DFT results

According to DFT (PBEsol), tetragonal Al2F9In (P4/mmm) (at a pressure of 6 GPa) has a mean atomic volume of 13.3 Å³ per atom.
According to DFT (PBEsol), monoclinic GeNi3Si2 (P2_1/m) has a DOS within ~0.4 eV of E_F of 0.306 states/eV per atom.
According to DFT (LDA), trigonal As2Ga2InSb (P3m1) (remark: doubtful) has a DOS within ~0.2 eV of E_F of 0.030 states/eV per atom.
According to SevenNet-l3i5 (machine-learned potential), cubic CsLiWO4 (cesium lithium tungstate) (F-43m) has a lowest q = 0 optical phonon frequency ν_opt (minus sign if imaginary) of -76.92 1/cm.
At the MACE-MPA-0 (machine-learned potential) level, monoclinic ordered CuIn0.75Ga0.25O2 (P2/m) shows an E_f of -1.30 eV/atom.
According to DFT (r2SCAN), cubic As4Mg3Y2 (P-43m) has an a-axis length of 6.385 angstrom, a density of 3.512 g/cm3 and a mean nearest-neighbour (NN) spacing of 2.731 angstrom.
According to PW91, hexagonal ordered CrP0.5As0.5 (P-6m2) has a DOS within ~0.2 eV of E_F of 0.649 states/eV per atom, an average Fermi velocity of 3.253 10⁵ m/s, a near-E_F spin polarization of 24.31 % and a maximum atom-resolved spin moment of 2.172 Bohr magnetons.
At the DFT (LDA) level, orthorhombic As2CoMn (Pmn2_1) (at a pressure of 16 GPa) shows a magnetization M of 0.18 μB/atom.
According to LAK, HfTa2C2Si (P3m1) (remark: doubtful: it includes the strain energy of another functional's geometry) has an E_f of -0.57 eV/atom.
At the DFT (PBEsol) level, Ba2SnPbO6 (P4/mmm) (remark: without LO-TO splitting) shows a maximum zone-center phonon frequency (no LO-TO splitting) of 642 1/cm.
At the DFT (r2SCAN) level, WMoN2 (P3m1) (-2.4% biaxial strain in the (0001) plane) shows a mean atomic volume of 9.8 Å³ per atom.
At the DFT (r2SCAN) level, monoclinic Si5Sn7 (Cm) shows an E_f of 0.14 eV/atom.
At the DFT (PBE) level, rhombohedral MgOs2ScY4 (R-3m) shows a mean atomic volume of 22.4 Å³ per atom.
At the DFT (LDA) level, orthorhombic In2NTe (Ama2) shows a calculated minimum direct band gap of 0.570 eV.
At the PW91 level, MgB2SnO6 (R-3) shows an E_f of -2.40 eV/atom.
At the DFT (PBE) level, zinc-blende InP (F-43m) (+2.4% biaxial strain in the (001) plane) shows an effective mass of electrons of 0.04 m₀. In the lab, unstrained InP (F-43m) shows an electron mass of 0.077 m_e (at Γ).
At the DFT (PBE) level, Heusler Co2FeIn (at a pressure of 6 GPa) (remark: doubtful) shows a DOS within ~0.2 eV of E_F of 0.340 states/eV per atom and a near-E_F spin polarization of 22.60 %.
At the DFT (LDA) level, hexagonal B2NP (P-6m2) shows a mean atomic volume of 11.8 Å³ per atom.
According to DFT (PBE), cubic ordered NaI0.75Cl0.25 (Pm-3m) has a calculated minimum direct band gap of 3.809 eV.
According to BLYP, rock salt lithium chloride (+2% uniaxial strain parallel to [111]) has a calculated band-gap energy of 6.04 eV. As measured, unstrained LiCl (rock salt, Fm-3m) has a band gap of 9.4 eV (mostly low-temperature values).
According to SCAN, hexagonal AgCo (P-6m2) has an E_f of 0.39 eV/atom.
According to HSEsol, hexagonal AlB5N6 (P-6m2) has a calculated band-gap energy of 3.98 eV.
At the r2SCAN+rVV10 level, SnO (F-43m) shows a calculated band-gap energy of 0.00 eV. In the lab, SnO (P4/nmm) shows a band gap of 0.7 eV (indirect, approximate).
At the DFT (PBE) level, hexagonal ordered InGa0.5Al0.5O3 (P-6m2) (under biaxial strain of +1% in the (0001) plane) shows a lowest q = 0 optical phonon frequency ν_opt (minus sign if imaginary) of 86.12 1/cm.